DFT results

## BaGeSi (R3m)
PBEsol results
mean density of states in a window of roughly ±0.2 eV centred on E_F: 0.349 states/eV per atom
mean carrier speed at the Fermi energy: 3.837 10⁵ m/s

## MnFe7 (Cmmm), +1% biaxial strain in the (010) plane, other dimensions held
PBEsol results
mean density of states in a window of roughly ±0.2 eV centred on E_F: 1.022 states/eV per atom
spin polarization around the Fermi energy: 45.42 %
largest local magnetic moment (spin contribution): 2.174 μ_B
strain energy: 3.486 meV per atom
half-trace of the in-plane stress tensor (compression negative): 5.063 GPa

## cubic Mg₂Pt (Fm-3m), in the PtIn₂ lattice
PBE results
mean density of states in a window of roughly ±0.2 eV centred on E_F: 0.314 states/eV per atom
mean carrier speed at the Fermi energy: 9.362 10⁵ m/s

## Sn₃WS₇Se, nanosheet
PBEsol results
mean density of states in a window of roughly ±0.2 eV centred on E_F: 0.362 states/eV per atom